Simulation summary

Crystal, Case, Theory, Remark, Energy gain per atom on clustering of isolated adatoms (positive if clustering is favourable) [eV], Energy to remove one atom from the cluster as an isolated adatom [eV], per-atom energy with the bulk metal as zero [eV], Energy released per atom on forming the adsorbed cluster from free gas-phase atoms (positive if exothermic) [eV]
a 2-atom Ta cluster on β-Si3N4(10-10) with 4.5 NH2 and 4.5 NH per nm², "lowest form found, unreacted with the surface", PBEsol, the same calculation in r2SCAN+rVV10 missed its lab check; may include a change of the surface itself; rests on an intact structure that is metastable against reacting with the surface, 2.08, 4.16, 4.82, 4.11